Relaxed structures from a DFT study of the reaction Si2H5* → SiH2* + SiH3* (decomposition of an adsorbed fragment; the group's SiH3 moves to a surface Si atom that is two bonds from its site, and its Si atom bonds to a surface Ge atom that is two bonds from its site) at the two atoms of one dimer (Si-Si2H5 and Si-H) on otherwise clean Si0.5Ge0.5(001)-2×1, strained to the lattice of Si (−2.0%)

They can include metastable forms and reference structures, such as a clean host or a free molecule. Learned potentials proposed many of the starting structures, and made any amorphous part.

A slab (Ge55H38Si59), relaxed in r2SCAN+rVV10 with the first 64 atoms held:
152
Lattice="15.3748 0 0 0 15.3748 0 0 0 25" pbc="T T F"
H 1.922 0.803 6.033
H 5.766 0.766 6
H 9.609 0.803 6.033
H 13.453 0.766 6
H 1.922 3.04 6.033
H 9.609 3.04 6.033
H 5.766 3.078 6
H 13.453 3.078 6
H 1.922 4.647 6.033
H 5.766 4.647 6.033
H 9.609 4.61 6
H 13.453 4.61 6
H 1.922 6.884 6.033
H 5.766 6.884 6.033
H 9.609 6.922 6
H 13.453 6.922 6
H 1.922 8.453 6
H 5.766 8.453 6
H 9.609 8.453 6
H 13.453 8.491 6.033
H 13.453 10.728 6.033
H 1.922 10.765 6
H 5.766 10.765 6
H 9.609 10.765 6
H 1.922 12.335 6.033
H 5.766 12.335 6.033
H 9.609 12.297 6
H 13.453 12.335 6.033
H 1.922 14.571 6.033
H 5.766 14.571 6.033
H 9.609 14.609 6
H 13.453 14.571 6.033
Si 1.922 1.922 7.018
Ge 5.766 1.922 7.018
Si 9.609 1.922 7.018
Ge 13.453 1.922 7.018
Si 1.922 5.766 7.018
Si 5.766 5.766 7.018
Ge 9.609 5.766 7.018
Ge 13.453 5.766 7.018
Ge 1.922 9.609 7.018
Ge 5.766 9.609 7.018
Ge 9.609 9.609 7.018
Si 13.453 9.609 7.018
Si 1.922 13.453 7.018
Si 5.766 13.453 7.018
Ge 9.609 13.453 7.018
Si 13.453 13.453 7.018
Si 0 1.922 8.424
Ge 3.844 1.922 8.424
Si 7.687 1.922 8.424
Ge 11.531 1.922 8.424
Ge 0 5.766 8.424
Si 3.844 5.766 8.424
Ge 7.687 5.766 8.424
Ge 11.531 5.766 8.424
Ge 0 9.609 8.424
Si 3.844 9.609 8.424
Si 7.687 9.609 8.424
Si 11.531 9.609 8.424
Ge 0 13.453 8.424
Ge 3.844 13.453 8.424
Si 7.687 13.453 8.424
Si 11.531 13.453 8.424
Si 7.668 0.003 9.792
Si 15.321 0.031 9.813
Ge 7.675 3.814 9.834
Si 11.607 3.842 9.826
Ge 15.328 3.816 9.848
Si 3.888 3.865 9.783
Ge 3.836 7.691 9.82
Ge 7.666 7.715 9.846
Ge 11.556 7.722 9.832
Si 15.354 7.686 9.823
Ge 3.881 11.502 9.838
Si 7.693 11.526 9.778
Si 11.543 11.529 9.782
Si 15.365 11.532 9.819
Ge 11.542 15.348 9.862
Ge 3.841 15.372 9.878
Si 1.851 0.027 11.146
Ge 1.977 3.814 11.145
Si 1.876 7.714 11.142
Si 1.907 11.511 11.121
Si 9.613 11.523 11.103
Ge 9.672 3.796 11.158
Si 9.619 7.731 11.155
Si 9.556 15.368 11.161
Si 13.464 0.017 11.296
Ge 5.74 3.83 11.304
Si 13.439 3.831 11.317
Ge 5.74 7.713 11.344
Ge 13.483 7.702 11.316
Ge 5.832 11.523 11.309
Ge 13.453 11.543 11.269
Ge 5.796 15.353 11.332
Si 9.518 13.43 12.447
Si 1.918 1.894 12.522
Si 9.582 1.88 12.547
Ge 1.922 5.787 12.541
Ge 9.696 5.792 12.477
Si 1.904 9.626 12.467
Si 9.565 9.629 12.479
Ge 1.902 13.448 12.497
Si 13.426 1.923 12.699
Si 13.497 9.635 12.732
Si 13.51 13.483 12.688
Ge 5.713 1.916 12.816
Ge 13.478 5.746 12.795
Ge 5.739 5.758 12.782
Ge 5.775 9.624 12.849
Ge 5.809 13.427 12.843
Ge 11.462 13.481 13.932
Ge 0.037 1.871 14.039
Ge 7.824 5.828 14.008
Si 0.102 9.543 14.005
Ge 11.461 9.539 13.996
Si 3.676 9.701 14.031
Ge 7.771 1.781 14.142
Si 3.68 1.989 14.081
Ge 11.46 2.098 14.085
Si 0.094 5.916 14.123
Si 7.85 9.697 14.086
Si 3.744 13.269 14.08
Si 7.861 13.422 14.105
Si 0.043 13.576 14.076
Ge 3.769 5.634 14.225
Ge 11.447 5.692 14.153
Si 2.802 7.696 14.817
Si 0.941 11.566 14.78
Ge 10.455 0.063 14.904
Si 0.953 3.896 14.85
Ge 10.426 11.525 14.893
Ge 2.851 15.3 14.886
Ge 8.715 3.837 15.078
Si 8.421 7.75 15.283
Si 10.813 7.672 15.317
Si 0.575 7.765 15.528
Si 8.155 11.55 15.551
Si 8.183 15.257 15.592
Ge 0.468 0.005 15.693
Si 11.081 3.864 15.696
Ge 3.21 11.481 15.661
Ge 3.212 3.737 15.75
H 11.354 7.78 16.703
H 7.755 4.185 16.86
H 5.899 7.45 17.148
Si 7.374 7.348 17.332
Si 7.854 5.161 18.043
H 7.784 8.259 18.436
H 9.242 5.021 18.542
H 6.89 4.628 19.038

A slab (Ge55H38Si59), relaxed in r2SCAN+rVV10 with the first 64 atoms held:
152
Lattice="15.3748 0 0 0 15.3748 0 0 0 25" pbc="T T F"
H 1.922 0.803 6.033
H 5.766 0.766 6
H 9.609 0.803 6.033
H 13.453 0.766 6
H 1.922 3.04 6.033
H 9.609 3.04 6.033
H 5.766 3.078 6
H 13.453 3.078 6
H 1.922 4.647 6.033
H 5.766 4.647 6.033
H 9.609 4.61 6
H 13.453 4.61 6
H 1.922 6.884 6.033
H 5.766 6.884 6.033
H 9.609 6.922 6
H 13.453 6.922 6
H 1.922 8.453 6
H 5.766 8.453 6
H 9.609 8.453 6
H 13.453 8.491 6.033
H 13.453 10.728 6.033
H 1.922 10.765 6
H 5.766 10.765 6
H 9.609 10.765 6
H 1.922 12.335 6.033
H 5.766 12.335 6.033
H 9.609 12.297 6
H 13.453 12.335 6.033
H 1.922 14.571 6.033
H 5.766 14.571 6.033
H 9.609 14.609 6
H 13.453 14.571 6.033
Si 1.922 1.922 7.018
Ge 5.766 1.922 7.018
Si 9.609 1.922 7.018
Ge 13.453 1.922 7.018
Si 1.922 5.766 7.018
Si 5.766 5.766 7.018
Ge 9.609 5.766 7.018
Ge 13.453 5.766 7.018
Ge 1.922 9.609 7.018
Ge 5.766 9.609 7.018
Ge 9.609 9.609 7.018
Si 13.453 9.609 7.018
Si 1.922 13.453 7.018
Si 5.766 13.453 7.018
Ge 9.609 13.453 7.018
Si 13.453 13.453 7.018
Si 0 1.922 8.424
Ge 3.844 1.922 8.424
Si 7.687 1.922 8.424
Ge 11.531 1.922 8.424
Ge 0 5.766 8.424
Si 3.844 5.766 8.424
Ge 7.687 5.766 8.424
Ge 11.531 5.766 8.424
Ge 0 9.609 8.424
Si 3.844 9.609 8.424
Si 7.687 9.609 8.424
Si 11.531 9.609 8.424
Ge 0 13.453 8.424
Ge 3.844 13.453 8.424
Si 7.687 13.453 8.424
Si 11.531 13.453 8.424
Si 7.669 -0.001 9.793
Si 15.316 0.029 9.816
Ge 7.676 3.817 9.836
Si 11.598 3.847 9.835
Ge 15.325 3.816 9.847
Si 3.893 3.868 9.789
Ge 3.824 7.686 9.817
Ge 7.664 7.714 9.844
Ge 11.549 7.715 9.838
Si 15.344 7.686 9.826
Ge 3.877 11.505 9.832
Si 7.702 11.528 9.769
Si 11.567 11.535 9.774
Si 15.366 11.533 9.816
Ge 11.544 15.344 9.864
Ge 3.833 15.372 9.875
Si 1.847 0.024 11.149
Ge 1.976 3.811 11.143
Si 1.868 7.713 11.145
Si 1.908 11.51 11.118
Si 9.631 11.534 11.072
Ge 9.661 3.81 11.181
Si 9.607 7.724 11.161
Si 9.558 15.347 11.163
Si 13.463 0.006 11.305
Ge 5.749 3.839 11.315
Si 13.438 3.834 11.318
Ge 5.733 7.697 11.33
Ge 13.476 7.714 11.326
Ge 5.836 11.531 11.285
Ge 13.47 11.546 11.277
Ge 5.79 15.363 11.32
Si 9.668 9.65 12.431
Si 1.921 1.893 12.523
Si 9.598 1.865 12.531
Ge 1.913 5.783 12.539
Ge 9.655 5.802 12.535
Si 1.907 9.627 12.467
Ge 1.903 13.442 12.499
Si 9.586 13.409 12.461
Si 13.436 1.922 12.692
Si 13.477 9.642 12.747
Si 13.485 13.482 12.713
Ge 5.72 1.917 12.815
Ge 13.47 5.748 12.797
Ge 5.744 5.767 12.81
Ge 5.748 9.625 12.798
Ge 5.796 13.43 12.819
Si 7.867 9.624 13.92
Ge 0.041 1.873 14.039
Si 0.099 9.554 13.996
Si 3.679 9.702 14.033
Ge 11.451 9.704 14.025
Ge 11.457 13.303 13.989
Ge 7.784 1.763 14.127
Si 3.686 1.995 14.08
Ge 11.469 2.051 14.075
Ge 7.784 5.837 14.144
Si 0.087 5.918 14.125
Si 3.746 13.272 14.079
Si 7.855 13.519 14.064
Si 0.04 13.574 14.077
Ge 3.756 5.633 14.223
Ge 11.444 5.727 14.173
Si 0.952 3.899 14.848
Si 2.8 7.697 14.817
Si 0.944 11.57 14.786
Ge 2.86 15.307 14.885
Ge 10.542 15.349 14.873
Ge 8.775 3.801 15.002
Si 8.671 11.533 14.989
Si 8.496 7.82 15.277
Si 10.89 7.762 15.287
Si 0.575 7.776 15.517
Si 8.254 15.276 15.609
Ge 0.478 0.004 15.69
Si 11.071 3.846 15.654
Ge 3.222 11.484 15.661
Ge 11.049 11.52 15.705
Ge 3.21 3.738 15.754
H 7.694 11.495 16.478
H 11.384 7.843 16.694
H 5.9 8.192 17.046
Si 7.368 8.35 17.253
Si 7.693 10.617 17.78
H 8.979 10.943 18.435
H 7.764 7.587 18.468
H 6.559 11.25 18.498

A slab (Ge55H40Si59), relaxed in r2SCAN+rVV10 with the first 64 atoms held:
154
Lattice="15.3748 0 0 0 15.3748 0 0 0 25" pbc="T T F"
H 1.922 0.803 6.033
H 5.766 0.766 6
H 9.609 0.803 6.033
H 13.453 0.766 6
H 1.922 3.04 6.033
H 9.609 3.04 6.033
H 5.766 3.078 6
H 13.453 3.078 6
H 1.922 4.647 6.033
H 5.766 4.647 6.033
H 9.609 4.61 6
H 13.453 4.61 6
H 1.922 6.884 6.033
H 5.766 6.884 6.033
H 9.609 6.921 6
H 13.453 6.921 6
H 1.922 8.453 6
H 5.766 8.453 6
H 9.609 8.453 6
H 13.453 8.491 6.033
H 13.453 10.728 6.033
H 1.922 10.765 6
H 5.766 10.765 6
H 9.609 10.765 6
H 1.922 12.335 6.033
H 5.766 12.335 6.033
H 9.609 12.297 6
H 13.453 12.335 6.033
H 1.922 14.571 6.033
H 5.766 14.571 6.033
H 9.609 14.609 6
H 13.453 14.571 6.033
Si 1.922 1.922 7.018
Ge 5.766 1.922 7.018
Si 9.609 1.922 7.018
Ge 13.453 1.922 7.018
Si 1.922 5.766 7.018
Si 5.766 5.766 7.018
Ge 9.609 5.766 7.018
Ge 13.453 5.766 7.018
Ge 1.922 9.609 7.018
Ge 5.766 9.609 7.018
Ge 9.609 9.609 7.018
Si 13.453 9.609 7.018
Si 1.922 13.453 7.018
Si 5.766 13.453 7.018
Ge 9.609 13.453 7.018
Si 13.453 13.453 7.018
Si 0 1.922 8.424
Ge 3.844 1.922 8.424
Si 7.687 1.922 8.424
Ge 11.531 1.922 8.424
Ge 0 5.766 8.424
Si 3.844 5.766 8.424
Ge 7.687 5.766 8.424
Ge 11.531 5.766 8.424
Ge 0 9.609 8.424
Si 3.844 9.609 8.424
Si 7.687 9.609 8.424
Si 11.531 9.609 8.424
Ge 0 13.453 8.424
Ge 3.844 13.453 8.424
Si 7.687 13.453 8.424
Si 11.531 13.453 8.424
Si 7.677 0.004 9.797
Si 15.315 0.03 9.815
Ge 7.66 3.815 9.823
Si 11.608 3.826 9.816
Ge 15.325 3.811 9.846
Si 3.877 3.861 9.775
Ge 3.833 7.695 9.812
Ge 7.674 7.716 9.843
Ge 11.572 7.734 9.821
Si 15.365 7.689 9.815
Ge 3.875 11.499 9.841
Si 7.697 11.525 9.784
Si 11.533 11.524 9.797
Si 15.348 11.533 9.825
Ge 3.836 0.002 9.882
Ge 11.538 15.352 9.875
Ge 1.974 3.812 11.145
Ge 9.661 3.75 11.122
Si 1.882 7.714 11.143
Si 9.637 7.761 11.135
Si 1.897 11.511 11.118
Si 9.599 11.501 11.136
Si 1.845 0.025 11.151
Si 9.55 0 11.194
Ge 5.805 -0.001 11.328
Si 13.467 0.01 11.308
Ge 5.724 3.83 11.287
Si 13.437 3.81 11.312
Ge 5.737 7.72 11.325
Ge 13.501 7.717 11.299
Ge 5.834 11.508 11.309
Ge 13.442 11.549 11.295
Ge 9.776 5.781 12.349
Si 1.91 1.895 12.526
Ge 1.953 5.786 12.539
Si 1.899 9.627 12.466
Si 9.568 9.605 12.541
Ge 1.898 13.443 12.5
Si 9.611 13.425 12.459
Si 9.569 1.892 12.594
Si 13.404 1.915 12.715
Ge 13.54 5.745 12.741
Ge 5.747 5.765 12.741
Si 13.479 9.623 12.745
Si 13.468 13.491 12.728
Ge 5.715 1.931 12.826
Ge 5.773 13.435 12.807
Ge 5.772 9.609 12.862
Ge 7.91 5.794 13.783
Ge 0.026 1.863 14.043
Ge 11.503 5.771 14.044
Si 0.096 9.536 14.002
Ge 11.444 9.577 14.018
Si 3.669 9.704 14.03
Si 7.844 13.401 14.021
Ge 11.429 13.544 14.01
Ge 11.415 1.873 14.087
Si 3.675 1.997 14.082
Si 0.121 5.91 14.112
Si 3.735 13.271 14.088
Si 0.032 13.571 14.073
Ge 3.802 5.636 14.226
Si 7.819 9.567 14.16
Ge 7.73 2.015 14.252
Si 0.958 3.884 14.844
Si 2.812 7.691 14.812
Si 0.931 11.563 14.777
Ge 2.851 15.309 14.89
Si 8.776 15.357 14.918
Si 10.9 3.863 15.295
Si 8.439 7.549 15.311
Si 10.827 7.663 15.292
Si 8.435 11.528 15.322
Ge 10.872 11.554 15.287
Ge 8.481 4.09 15.427
Si 0.585 7.758 15.522
Ge 3.201 11.478 15.665
Ge 0.471 15.37 15.691
Ge 11.054 15.354 15.687
Ge 3.218 3.744 15.75
H 11.493 3.878 16.664
H 11.397 7.681 16.671
H 11.445 11.56 16.714
H 6.162 5.857 16.761
Si 7.65 5.899 16.867
Si 7.581 11.677 17.488
H 6.112 11.908 17.455
H 7.852 10.418 18.232
H 8.232 12.81 18.196
H 8.016 5.941 18.312

A slab (Ge55H38Si59), relaxed in r2SCAN+rVV10 with the first 64 atoms held:
152
Lattice="15.3748 0 0 0 15.3748 0 0 0 25" pbc="T T F"
H 1.922 0.803 6.033
H 5.766 0.766 6
H 9.609 0.803 6.033
H 13.453 0.766 6
H 1.922 3.04 6.033
H 9.609 3.04 6.033
H 5.766 3.078 6
H 13.453 3.078 6
H 1.922 4.647 6.033
H 5.766 4.647 6.033
H 9.609 4.61 6
H 13.453 4.61 6
H 1.922 6.884 6.033
H 5.766 6.884 6.033
H 9.609 6.921 6
H 13.453 6.921 6
H 1.922 8.453 6
H 5.766 8.453 6
H 9.609 8.453 6
H 13.453 8.491 6.033
H 13.453 10.728 6.033
H 1.922 10.765 6
H 5.766 10.765 6
H 9.609 10.765 6
H 1.922 12.335 6.033
H 5.766 12.335 6.033
H 9.609 12.297 6
H 13.453 12.335 6.033
H 1.922 14.571 6.033
H 5.766 14.571 6.033
H 9.609 14.609 6
H 13.453 14.571 6.033
Si 1.922 1.922 7.018
Ge 5.766 1.922 7.018
Si 9.609 1.922 7.018
Ge 13.453 1.922 7.018
Si 1.922 5.766 7.018
Si 5.766 5.766 7.018
Ge 9.609 5.766 7.018
Ge 13.453 5.766 7.018
Ge 1.922 9.609 7.018
Ge 5.766 9.609 7.018
Ge 9.609 9.609 7.018
Si 13.453 9.609 7.018
Si 1.922 13.453 7.018
Si 5.766 13.453 7.018
Ge 9.609 13.453 7.018
Si 13.453 13.453 7.018
Si 0 1.922 8.424
Ge 3.844 1.922 8.424
Si 7.687 1.922 8.424
Ge 11.531 1.922 8.424
Ge 0 5.766 8.424
Si 3.844 5.766 8.424
Ge 7.687 5.766 8.424
Ge 11.531 5.766 8.424
Ge 0 9.609 8.424
Si 3.844 9.609 8.424
Si 7.687 9.609 8.424
Si 11.531 9.609 8.424
Ge 0 13.453 8.424
Ge 3.844 13.453 8.424
Si 7.687 13.453 8.424
Si 11.531 13.453 8.424
Si 7.678 0.004 9.798
Si 15.316 0.03 9.813
Ge 7.662 3.814 9.825
Si 11.608 3.825 9.816
Ge 15.326 3.812 9.846
Si 3.879 3.861 9.775
Ge 3.832 7.695 9.81
Ge 7.671 7.717 9.841
Ge 11.57 7.734 9.821
Si 15.365 7.688 9.814
Ge 3.877 11.499 9.841
Si 7.698 11.525 9.786
Si 11.533 11.524 9.798
Si 15.349 11.533 9.825
Ge 3.836 0.003 9.881
Ge 11.534 15.352 9.877
Si 1.845 0.026 11.149
Ge 9.663 3.748 11.127
Ge 1.975 3.813 11.144
Si 1.881 7.714 11.142
Si 9.634 7.765 11.135
Si 1.898 11.51 11.118
Si 9.602 11.5 11.14
Si 9.549 15.372 11.201
Ge 5.804 -0.001 11.325
Si 13.468 0.01 11.305
Ge 5.725 3.83 11.289
Si 13.438 3.81 11.31
Ge 5.733 7.721 11.322
Ge 13.5 7.716 11.296
Ge 5.835 11.507 11.312
Ge 13.443 11.548 11.294
Ge 9.773 5.782 12.346
Si 1.911 1.895 12.524
Ge 1.953 5.787 12.539
Si 1.899 9.627 12.466
Si 9.563 9.609 12.548
Ge 1.898 13.443 12.498
Si 9.606 13.419 12.469
Si 9.566 1.894 12.603
Si 13.41 1.915 12.712
Ge 13.541 5.745 12.74
Ge 5.744 5.768 12.74
Si 13.482 9.621 12.741
Si 13.472 13.492 12.723
Ge 5.716 1.929 12.827
Ge 5.772 13.438 12.806
Ge 5.771 9.606 12.863
Ge 7.907 5.801 13.781
Ge 0.028 1.863 14.042
Ge 11.508 5.769 14.047
Si 0.096 9.535 14.001
Ge 11.452 9.571 14.018
Si 3.668 9.702 14.03
Si 7.836 13.398 14.028
Ge 11.441 13.546 14.011
Ge 11.428 1.869 14.089
Si 3.675 1.997 14.081
Si 0.121 5.91 14.111
Si 3.734 13.271 14.086
Si 0.033 13.572 14.071
Ge 3.802 5.637 14.226
Si 7.814 9.564 14.165
Ge 7.726 2.014 14.261
Si 0.958 3.884 14.844
Si 2.81 7.691 14.812
Si 0.929 11.563 14.774
Ge 2.85 15.309 14.888
Si 8.774 15.354 14.916
Si 10.898 3.86 15.281
Si 8.441 7.549 15.314
Si 10.829 7.661 15.292
Si 8.429 11.525 15.325
Ge 10.878 11.552 15.297
Ge 8.485 4.092 15.427
Si 0.583 7.758 15.522
Ge 3.218 3.744 15.749
Ge 3.199 11.479 15.662
Ge 0.47 15.37 15.691
Ge 11.053 15.352 15.682
H 11.399 7.681 16.67
H 6.168 5.857 16.774
Si 7.656 5.899 16.871
Si 7.568 11.659 17.489
H 6.085 11.755 17.457
H 8.114 12.864 18.168
H 8.031 5.94 18.313
H 7.956 10.449 18.262

A slab (Ge55H38Si59), relaxed in r2SCAN+rVV10 with the first 64 atoms held:
152
Lattice="15.3748 0 0 0 15.3748 0 0 0 25" pbc="T T F"
H 1.922 0.803 6.033
H 5.766 0.766 6
H 9.609 0.803 6.033
H 13.453 0.766 6
H 1.922 3.04 6.033
H 9.609 3.04 6.033
H 5.766 3.078 6
H 13.453 3.078 6
H 1.922 4.647 6.033
H 5.766 4.647 6.033
H 9.609 4.61 6
H 13.453 4.61 6
H 1.922 6.884 6.033
H 5.766 6.884 6.033
H 9.609 6.921 6
H 13.453 6.921 6
H 1.922 8.453 6
H 5.766 8.453 6
H 9.609 8.453 6
H 13.453 8.491 6.033
H 13.453 10.728 6.033
H 1.922 10.765 6
H 5.766 10.765 6
H 9.609 10.765 6
H 1.922 12.335 6.033
H 5.766 12.335 6.033
H 9.609 12.297 6
H 13.453 12.335 6.033
H 1.922 14.571 6.033
H 5.766 14.571 6.033
H 9.609 14.609 6
H 13.453 14.571 6.033
Si 1.922 1.922 7.018
Ge 5.766 1.922 7.018
Si 9.609 1.922 7.018
Ge 13.453 1.922 7.018
Si 1.922 5.766 7.018
Si 5.766 5.766 7.018
Ge 9.609 5.766 7.018
Ge 13.453 5.766 7.018
Ge 1.922 9.609 7.018
Ge 5.766 9.609 7.018
Ge 9.609 9.609 7.018
Si 13.453 9.609 7.018
Si 1.922 13.453 7.018
Si 5.766 13.453 7.018
Ge 9.609 13.453 7.018
Si 13.453 13.453 7.018
Si 0 1.922 8.424
Ge 3.844 1.922 8.424
Si 7.687 1.922 8.424
Ge 11.531 1.922 8.424
Ge 0 5.766 8.424
Si 3.844 5.766 8.424
Ge 7.687 5.766 8.424
Ge 11.531 5.766 8.424
Ge 0 9.609 8.424
Si 3.844 9.609 8.424
Si 7.687 9.609 8.424
Si 11.531 9.609 8.424
Ge 0 13.453 8.424
Ge 3.844 13.453 8.424
Si 7.687 13.453 8.424
Si 11.531 13.453 8.424
Si 7.674 -0.001 9.797
Si 15.315 0.024 9.811
Ge 7.654 3.82 9.835
Ge 15.316 3.818 9.845
Si 3.886 3.871 9.79
Si 11.574 3.852 9.841
Ge 3.841 7.683 9.812
Ge 11.581 7.703 9.823
Si 15.371 7.689 9.815
Ge 3.865 11.508 9.826
Si 7.691 11.532 9.765
Si 11.565 11.547 9.771
Si 15.353 11.538 9.824
Ge 7.691 7.704 9.857
Ge 11.535 15.335 9.874
Ge 3.832 15.367 9.88
Si 1.842 0.022 11.15
Ge 1.966 3.811 11.141
Si 1.888 7.72 11.142
Si 1.9 11.513 11.117
Si 9.623 11.567 11.055
Ge 9.627 3.821 11.194
Si 9.665 7.701 11.16
Si 9.548 15.308 11.192
Si 13.42 3.834 11.311
Ge 5.736 3.851 11.329
Ge 5.743 7.692 11.328
Ge 13.507 7.746 11.299
Ge 5.818 11.528 11.272
Ge 13.455 11.567 11.292
Ge 5.798 15.34 11.323
Si 13.468 15.363 11.3
Si 9.734 9.659 12.346
Si 1.916 1.895 12.521
Si 9.59 1.862 12.509
Ge 1.914 5.786 12.53
Si 1.926 9.631 12.469
Ge 1.879 13.443 12.503
Si 9.562 13.388 12.539
Ge 9.569 5.799 12.604
Si 13.446 1.916 12.663
Si 13.487 9.651 12.745
Ge 5.686 1.899 12.791
Ge 5.745 5.78 12.839
Ge 13.511 5.778 12.75
Ge 5.767 9.625 12.777
Ge 5.788 13.409 12.837
Si 13.419 13.494 12.757
Si 7.939 9.631 13.756
Ge 11.474 1.807 14.019
Ge 0.032 1.871 14.033
Si 0.111 9.563 13.984
Si 3.704 9.707 14.034
Ge 11.457 9.796 13.998
Ge 7.762 1.84 14.074
Si 3.672 1.987 14.085
Si 0.097 5.936 14.123
Si 3.727 13.261 14.08
Ge 11.383 13.404 14.073
Si 0.008 13.578 14.076
Ge 3.742 5.635 14.221
Ge 11.524 5.948 14.159
Si 7.792 13.231 14.185
Ge 7.746 5.882 14.252
Si 0.935 3.9 14.839
Si 10.744 3.87 14.834
Si 2.802 7.709 14.813
Si 0.937 11.583 14.781
Si 8.765 15.219 14.919
Ge 2.843 15.296 14.886
Si 10.796 7.911 15.3
Si 8.407 7.967 15.331
Si 8.549 11.282 15.309
Ge 8.401 3.809 15.4
Si 0.577 7.793 15.518
Ge 0.463 0.004 15.687
Ge 3.192 3.74 15.749
Ge 3.213 11.48 15.667
Ge 11.023 11.543 15.728
Ge 11.043 15.326 15.679
H 6.06 9.65 16.585
H 11.38 7.915 16.673
Si 7.542 9.683 16.774
Si 7.915 3.644 17.715
H 6.441 3.601 17.879
H 7.817 9.655 18.24
H 8.517 2.404 18.264
H 8.463 4.829 18.42

A slab (Ge55H38Si59), relaxed in r2SCAN+rVV10 with the first 64 atoms held:
152
Lattice="15.3748 0 0 0 15.3748 0 0 0 25" pbc="T T F"
H 1.922 0.803 6.033
H 5.766 0.766 6
H 9.609 0.803 6.033
H 13.453 0.766 6
H 1.922 3.04 6.033
H 9.609 3.04 6.033
H 5.766 3.078 6
H 13.453 3.078 6
H 1.922 4.647 6.033
H 5.766 4.647 6.033
H 9.609 4.61 6
H 13.453 4.61 6
H 1.922 6.884 6.033
H 5.766 6.884 6.033
H 9.609 6.921 6
H 13.453 6.921 6
H 1.922 8.453 6
H 5.766 8.453 6
H 9.609 8.453 6
H 13.453 8.491 6.033
H 13.453 10.728 6.033
H 1.922 10.765 6
H 5.766 10.765 6
H 9.609 10.765 6
H 1.922 12.335 6.033
H 5.766 12.335 6.033
H 9.609 12.297 6
H 13.453 12.335 6.033
H 1.922 14.571 6.033
H 5.766 14.571 6.033
H 9.609 14.609 6
H 13.453 14.571 6.033
Si 1.922 1.922 7.018
Ge 5.766 1.922 7.018
Si 9.609 1.922 7.018
Ge 13.453 1.922 7.018
Si 1.922 5.766 7.018
Si 5.766 5.766 7.018
Ge 9.609 5.766 7.018
Ge 13.453 5.766 7.018
Ge 1.922 9.609 7.018
Ge 5.766 9.609 7.018
Ge 9.609 9.609 7.018
Si 13.453 9.609 7.018
Si 1.922 13.453 7.018
Si 5.766 13.453 7.018
Ge 9.609 13.453 7.018
Si 13.453 13.453 7.018
Si 0 1.922 8.424
Ge 3.844 1.922 8.424
Si 7.687 1.922 8.424
Ge 11.531 1.922 8.424
Ge 0 5.766 8.424
Si 3.844 5.766 8.424
Ge 7.687 5.766 8.424
Ge 11.531 5.766 8.424
Ge 0 9.609 8.424
Si 3.844 9.609 8.424
Si 7.687 9.609 8.424
Si 11.531 9.609 8.424
Ge 0 13.453 8.424
Ge 3.844 13.453 8.424
Si 7.687 13.453 8.424
Si 11.531 13.453 8.424
Si 7.678 0.009 9.796
Si 15.326 0.028 9.809
Ge 7.644 3.816 9.826
Si 11.618 3.826 9.812
Ge 15.338 3.809 9.839
Si 3.863 3.861 9.777
Ge 3.822 7.696 9.815
Ge 7.657 7.715 9.846
Ge 11.579 7.736 9.826
Si 15.37 7.693 9.813
Ge 3.857 11.496 9.844
Si 7.687 11.523 9.786
Si 11.539 11.524 9.802
Si 15.352 11.531 9.83
Ge 3.835 0.001 9.872
Ge 11.553 15.35 9.873
Si 1.854 0.019 11.145
Ge 9.663 3.751 11.107
Si 9.631 7.777 11.125
Si 1.89 11.485 11.143
Si 9.595 11.507 11.132
Ge 1.965 3.819 11.162
Si 1.873 7.705 11.153
Si 9.562 15.371 11.183
Ge 5.708 3.847 11.294
Si 13.449 3.815 11.299
Ge 5.724 7.721 11.335
Ge 13.509 7.744 11.305
Ge 5.822 11.492 11.306
Ge 13.448 11.544 11.304
Ge 5.803 15.371 11.316
Si 13.483 15.366 11.306
Ge 9.75 5.78 12.341
Si 1.91 1.885 12.519
Ge 1.966 5.783 12.547
Si 1.9 9.605 12.496
Ge 1.893 13.442 12.486
Si 9.634 13.43 12.463
Si 9.553 1.903 12.592
Si 9.587 9.618 12.555
Si 13.464 1.913 12.683
Ge 13.615 5.753 12.714
Si 13.477 13.484 12.744
Ge 5.671 1.928 12.806
Ge 5.681 5.773 12.766
Si 13.495 9.636 12.782
Ge 5.743 13.428 12.785
Ge 5.714 9.612 12.882
Ge 7.867 5.783 13.77
Ge 11.578 5.869 14.012
Si 7.807 13.387 14.017
Ge 11.434 13.457 14.037
Ge 11.487 1.81 14.062
Ge 0.051 1.857 14.058
Si 3.659 2.034 14.094
Si 0.154 5.949 14.14
Si 0.108 9.5 14.051
Si 3.619 9.652 14.074
Ge 11.442 9.669 14.065
Si 3.717 13.295 14.081
Si 0.054 13.549 14.072
Ge 7.694 1.952 14.218
Ge 3.723 5.758 14.225
Si 7.774 9.517 14.171
Si 0.972 3.904 14.825
Si 10.727 3.877 14.846
Si 0.957 11.534 14.778
Si 8.837 11.478 14.886
Ge 2.851 15.337 14.889
Si 8.785 15.313 14.895
Si 8.46 7.516 15.302
Si 10.837 7.711 15.296
Si 3.02 7.767 15.339
Ge 8.406 4.031 15.412
Si 0.577 7.756 15.617
Ge 3.224 11.496 15.638
Ge 3.225 3.808 15.719
Ge 11.1 11.569 15.671
Ge 11.058 15.314 15.68
Ge 0.472 15.353 15.696
H 6.191 5.779 16.737
H 11.398 7.66 16.676
Si 7.671 5.882 16.857
H 5.435 8.373 17.337
Si 4.004 7.963 17.455
H 3.96 6.666 18.181
H 8.048 5.878 18.299
H 3.303 8.985 18.273
